{"formula": "diffusion of the Si self-interstitial along the coincidence interface of tetragonal MoSi2(110) with Ta-terminated WC-type TaN(0001)", "case": "matched at 4:9 surface cells, rotated by 0.1°, TaN strained by 2.8% and 2.5%", "xc": "r²SCAN", "remark": "this method missed its lab check; an idealized interface", "segregation energy from the same defect in bulk MoSi2 (negative if bound) [eV]": -1.94}
{"formula": "diffusion of the pair of substitutional S and a vacancy on Si sites along the coincidence interface of tetragonal MoSi2(110) with Ti-terminated TiN(111)", "case": "matched at 4:9 surface cells, rotated by 0.1°, TiN strained by 0.9% and 0.6%", "xc": "PBEsol", "remark": "the same calculation in r2SCAN missed its lab check; an idealized interface", "segregation energy from the same defect in bulk MoSi2 (negative if bound) [eV]": -1.73}
{"formula": "diffusion of the interstitial B along the (211) twin boundary in C11b MoSi2", "xc": "r²SCAN", "remark": "not checked against measurements; some host atoms leave their sites in the lowest form", "segregation energy from the same defect in bulk MoSi2 (negative if bound) [eV]": -1.20}